DFT results

rearranged form of amorphous Al2O3 with OH, then modified (added HCl: 3.6 per nm²), recoil ejection of Cl from the surface, kick along the outward normal to the Cl atom, which has no covalent bonds to the surface and is outermost, 1.11 nm² cell at 0 K, one trajectory after a recoil of 6.957 eV / r2SCAN molecular dynamics (remark: a learned potential made the glass) / peak retarding force on the recoiling chlorine atom 1.37 eV/Å / upward displacement of the Cl atom at maximum force 1.22 Å / polar ejection angle θ as the Cl clears the surface 18 degrees / E<sub>∥</sub> of Cl as it clears the surface 0.25 eV / lattice kinetic energy as the departing Cl atom clears the slab 0.20 eV / maximum slab-atom displacement d<sub>max</sub> as the Cl clears the surface 1.09 Å